Calculated properties

formula & symmetry & case & theory & remark & result & measured \\
\hline
Mg$_2$SeTe & I-42d & - & vdW-DF-cx & - & calculated minimum direct band gap 2.510 eV & - \\
K$_2$LiSb (potassium lithium antimonide) & F-43m & - & hybrid DFT (HSE06) & - & calculated minimum direct band gap 1.659 eV; reciprocal of the direction-averaged inverse hole effective mass 0.406 m₀ & - \\
CdZn$_5$S$_4$Se$_2$ & P3m1 & strained +3.38% in shear between [11-20] and [1-100] & WC & - & calculated minimum direct band gap 0.761 eV & - \\
Na2HgSe2 & I4/mmm & -1.6% biaxial strain in the (001) plane & evGW0@PBEsol & - & calculated minimum direct band gap 3.006 eV & - \\
GaAlN$_2$ (gallium aluminum nitride) & R3m & ε$_{biax}$ = +1% in the (10-10) plane & hybrid DFT (HSE06) & - & calculated minimum direct band gap 3.725 eV & - \\
KSnFI$_2$ & P2$_1$/m & - & evGW@r2SCAN & - & calculated minimum direct band gap 4.505 eV & - \\
zinc-blende ZnS & F-43m & -1% uniaxial strain parallel to [001] & DFT (r2SCAN) & - & calculated minimum direct band gap 2.699 eV & unstrained ZnS (sphalerite, F-43m): band gap = 3.67 eV \\
InAlSe2 & C2/c & - & DFT (r2SCAN) & doubtful: the gap is so narrow that the bands may be crossed or inverted & calculated minimum direct band gap 0.330 eV & - \\
intermetallic HfFeIrIn & F-43m & ε$_{biax}$ = +2.4% in the (110) plane & hybrid DFT (HSE06) & doubtful & calculated minimum direct band gap 0.531 eV & - \\
alpha-AgAlO$_2$ & - & +1.6% biaxial (0001) strain at constant perpendicular cell length & r2SCAN0 & - & calculated minimum direct band gap 5.265 eV & - \\
In$_2$Al$_2$N$_3$As & C2 & lattice fixed to that of In$_2$Al$_2$N$_3$P & GW (G0W0 from HSE06) & - & calculated minimum direct band gap 1.176 eV & - \\
Ga$_2$Hf$_2$O$_7$ (gallium hafnium oxide) & C2/m & - & DD-r2SCANH & - & calculated minimum direct band gap 5.611 eV & - \\